Calculated properties

When a neutral selenium vacancy in tetragonal PbAgSeF (space group P4/nmm) (32-atom supercell) is calculated with r2SCAN meta-GGA, the mean outward shift of the defect site's first shell of neighbours is -0.239 Å and the largest shift of a host atom is 0.277 Å. We ran r2SCAN meta-GGA on a neutral Te vacancy in PtGeTe (space group Pca21) (24-atom cell) and found that its mean outward shift of the defect site's first shell of neighbours is 0.086 Å and its largest shift of a host atom is 0.211 Å. When neutral antisite tin on the hafnium sublattice in rhombohedral SnHfMg2O6 (space group R3) (40-atom supercell) is calculated with HSE06 hybrid DFT, the mean outward shift of the defect site's first shell of neighbours is -0.010 Å and the largest shift of a host atom is 0.021 Å. When a neutral scandium vacancy (site 1 of 2) in monoclinic Sc6Ge2PTe3 (space group C2/m) (36-atom supercell) is calculated with r2SCAN meta-GGA, the mean outward shift of the defect site's first shell of neighbours is 0.019 Å and the largest shift of a host atom is 0.112 Å. We ran r2SCAN meta-GGA on a neutral scandium vacancy (15-fold site) in monoclinic Zn7Pd2Sc3 (space group C2/m) (36-atom supercell) and found that its mean outward shift of the defect site's first shell of neighbours is -0.001 Å and its largest shift of a host atom is 0.194 Å. We ran DFT (PBEsol) on a neutral lanthanum vacancy in rhombohedral SnLa6O12 (space group R-3) (38-atom supercell) and found that its mean outward shift of the defect site's first shell of neighbours is 0.343 Å and its largest shift of a host atom is 0.559 Å. When neutral antisite scandium on the gallium sublattice (site 1 of 2) in trigonal Ga2In3ScN6 (space group P3m1) (36-atom supercell) is calculated with r2SCAN meta-GGA, the mean outward shift of the defect site's first shell of neighbours is 0.102 Å and the largest shift of a host atom is 0.119 Å. When a neutral palladium vacancy in orthorhombic Al3Pd (space group Pnma) (32-atom supercell) is calculated with r2SCAN meta-GGA, the mean outward shift of the defect site's first shell of neighbours is -0.104 Å and the largest shift of a host atom is 0.175 Å. We ran r2SCAN meta-GGA on a neutral fluorine vacancy in cubic OsRb2F6 (space group Fm-3m) (36-atom supercell) and found that its mean outward shift of the defect site's first shell of neighbours is -0.213 Å and its largest shift of a host atom is 0.213 Å. We ran r2SCAN meta-GGA on a neutral Si-on-Sn antisite (site 2 of 4) in Sn4SiGe5 (space group Cm) (30-atom cell) and found that its mean outward shift of the defect site's first shell of neighbours is -0.181 Å and its largest shift of a host atom is 0.184 Å. When a neutral aluminum vacancy in rhombohedral Al3AuZr2 (space group R-3m) (48-atom supercell) is calculated with r2SCAN meta-GGA, the mean outward shift of the defect site's first shell of neighbours is -0.074 Å and the largest shift of a host atom is 0.092 Å. When a neutral oxygen vacancy (next to 1 Bi and 2 Cu) in monoclinic Bi5Cu2O12 (space group C2/m) (38-atom supercell) is calculated with r2SCAN meta-GGA, the mean outward shift of the defect site's first shell of neighbours is -0.040 Å and the largest shift of a host atom is 0.436 Å. We ran r2SCAN meta-GGA on a neutral niobium vacancy (5-fold site) in tetragonal Nb5BaO8 (space group P4/m) (28-atom supercell) and found that its mean outward shift of the defect site's first shell of neighbours is 0.108 Å and its largest shift of a host atom is 0.218 Å. We ran r2SCAN meta-GGA on a neutral sulfur vacancy in tetragonal ordered CdS0.8Se0.2 (space group I-4) (30-atom supercell) and found that its mean outward shift of the defect site's first shell of neighbours is -0.287 Å and its largest shift of a host atom is 0.592 Å. When a neutral sulfur vacancy (site 7 of 7) in monoclinic ordered Cd0.125Zn0.875S0.875Se0.125 (space group Pm) (32-atom supercell) is calculated with HSE06 hybrid DFT, the mean outward shift of the defect site's first shell of neighbours is -0.146 Å and the largest shift of a host atom is 0.737 Å. When neutral antisite zinc on the lanthanum sublattice in tetragonal Ga4Zn3PtLa2 (space group P-4m2) (30-atom supercell) is calculated with r2SCAN meta-GGA, the mean outward shift of the defect site's first shell of neighbours is 0.001 Å and the largest shift of a host atom is 0.190 Å. When a neutral calcium vacancy in orthorhombic PdCaO3 (space group Cmcm) (30-atom supercell) is calculated with r2SCAN meta-GGA, the mean outward shift of the defect site's first shell of neighbours is 0.066 Å and the largest shift of a host atom is 0.178 Å. When a neutral calcium vacancy in tetragonal InAg5Ca (space group I-4m2) (28-atom supercell) is calculated with r2SCAN meta-GGA, the mean outward shift of the defect site's first shell of neighbours is -0.061 Å and the largest shift of a host atom is 0.194 Å. When a neutral nickel vacancy (site 3 of 3) in trigonal Ni3PtRu3Ge4 (space group P3m1) (33-atom supercell) is calculated with r2SCAN meta-GGA, the mean outward shift of the defect site's first shell of neighbours is -0.086 Å and the largest shift of a host atom is 0.186 Å. When a neutral oxygen vacancy (site 1 of 2) in trigonal Fe3LaBa2O9 (space group P-3m1) (45-atom supercell) is calculated with r2SCAN meta-GGA, the mean outward shift of the defect site's first shell of neighbours is 0.095 Å and the largest shift of a host atom is 0.225 Å. We ran r2SCAN meta-GGA on a neutral phosphorus vacancy (site 5 of 5) in orthorhombic Al2In5N2P5 (space group Imm2) (28-atom supercell) and found that its mean outward shift of the defect site's first shell of neighbours is -0.206 Å and its largest shift of a host atom is 0.363 Å. When a neutral O vacancy (next to 1 Ca, 1 In and 1 Os) in Ca2OsInO6 (space group P21/c) (40-atom cell) is calculated with r2SCAN meta-GGA (remark: not the ground state), the mean outward shift of the defect site's first shell of neighbours is -0.207 Å and the largest shift of a host atom is 0.639 Å. When neutral antisite aluminum on the yttrium sublattice (next to 6 O) in rhombohedral AlYCO (space group R-3m) (32-atom supercell) is calculated with r2SCAN meta-GGA, the mean outward shift of the defect site's first shell of neighbours is -0.246 Å and the largest shift of a host atom is 0.254 Å. We ran r2SCAN meta-GGA on neutral antisite scandium on the tantalum sublattice in tetragonal Co4TaSc3 (space group P4/mmm) (32-atom supercell) and found that its mean outward shift of the defect site's first shell of neighbours is 0.060 Å and its largest shift of a host atom is 0.062 Å.